According to r²SCAN, Fe6 Ga6 Y1 [#71] has a shear modulus of 71 GPa and a Young's modulus of 180 GPa.
At the r²SCAN+U level, O5 V1 Y2 [#15] shows a shear modulus of 50 GPa and a Young's modulus of 127 GPa.
At the r²SCAN level, Nb3 S4 [#176] shows a shear modulus of 52 GPa and a Young's modulus of 133 GPa.
At the r²SCAN+rVV10 level, B4 F2 Nd4 O11 [#15] shows a shear modulus of 76 GPa and a Young's modulus of 197 GPa.
According to r²SCAN+rVV10, Al2 Mg3 Se6 [#166] has a shear modulus of 25 GPa and a Young's modulus of 62 GPa.
At the r²SCAN+U level, Bi1 Mn1 O3 [#62] shows a shear modulus of 61 GPa and a Young's modulus of 161 GPa.
At the r²SCAN level, Be2 Cu1 Ga1 Te4 [#121] shows a shear modulus of 34 GPa and a Young's modulus of 86 GPa.
At the r²SCAN+rVV10 level, Si1 Sn1 Te2 [#6] shows a shear modulus of 23 GPa and a Young's modulus of 56 GPa.
At the r²SCAN level, Hf3 N4 Zr1 [#166] shows a shear modulus of 165 GPa and a Young's modulus of 413 GPa.
According to r²SCAN, Co1 Sb2 Sc6 [#189] has a shear modulus of 46 GPa and a Young's modulus of 116 GPa.
According to GGA-PBEsol, filled skutterudite KCo4Sb12 has a shear modulus of 60 GPa and a Young's modulus of 148 GPa.
According to r²SCAN+rVV10, In2 Mg2 Te5 [#5] has a shear modulus of 13 GPa and a Young's modulus of 34 GPa.
At the r²SCAN+rVV10 level, V2Se3 [C2/m] shows a shear modulus of 25 GPa and a Young's modulus of 62 GPa.
At the r²SCAN level, Sc4TiN5 [I4/m] shows a shear modulus of 179 GPa and a Young's modulus of 426 GPa.
According to r²SCAN, L12 AgAu3 [#221] has a shear modulus of 23 GPa and a Young's modulus of 66 GPa.
According to r²SCAN+rVV10, Hf1 Se1 [#187] has a shear modulus of 85 GPa and a Young's modulus of 213 GPa.
At the r²SCAN level, chalcopyrite AgAlS2 shows a shear modulus of 21 GPa and a Young's modulus of 56 GPa.
At the r²SCAN level, Cs2 Hf1 O3 [#63] shows a shear modulus of 21 GPa and a Young's modulus of 55 GPa.
At the r²SCAN level, S3 Y2 [#12] shows a shear modulus of 25 GPa and a Young's modulus of 64 GPa.
According to r²SCAN, In1 Mg8 [#139] has a shear modulus of 24 GPa and a Young's modulus of 60 GPa.
According to r²SCAN, AgGaGe2Se6 [Cc] has a shear modulus of 12 GPa and a Young's modulus of 30 GPa.
At the r²SCAN level, Cu1 Mn2 O6 [#162] shows a shear modulus of 80 GPa and a Young's modulus of 209 GPa.
At the r²SCAN+rVV10 level, In3AsS2 [Immm] shows a shear modulus of 33 GPa and a Young's modulus of 86 GPa.
According to r²SCAN, Ag2 Hg1 S3 Sn1 Te1 [#1] has a shear modulus of 13 GPa and a Young's modulus of 36 GPa.
At the GGA-PBEsol level, Cd2 La1 [#191] shows a shear modulus of 29 GPa and a Young's modulus of 73 GPa.
At the r²SCAN level, Ba2 O6 Th1 Ti1 [#123] shows a shear modulus of 74 GPa and a Young's modulus of 188 GPa.
According to r²SCAN+rVV10, C1 Ti2 [#227] has a shear modulus of 80 GPa and a Young's modulus of 204 GPa.
According to r²SCAN, perovskite NdRhO3 has a shear modulus of 71 GPa and a Young's modulus of 189 GPa.
According to r²SCAN, Sc4GeSe3 [I4/mmm] has a shear modulus of 56 GPa and a Young's modulus of 137 GPa.
At the r²SCAN level, Ca2 Ga3 Ge1 [#156] shows a shear modulus of 41 GPa and a Young's modulus of 99 GPa.
At the r²SCAN+rVV10 level, Bi2 La3 Se1 [#164] shows a shear modulus of 33 GPa and a Young's modulus of 84 GPa.
At the r²SCAN level, Ba1 O6 Sr5 [#12] shows a shear modulus of 54 GPa and a Young's modulus of 135 GPa.